{"compound": "gallium antimonide-I", "system": "pair made of antisite Ga on the Sb sublattice and Be replacing Ga, charge -1, C3v symmetry", "method": "PBEsol at r²SCAN's lattice", "⟨d(Be–Sb)⟩ (defect Be, 3 neighbors, 64-site cell, 1 k-point) [Å]": 2.421}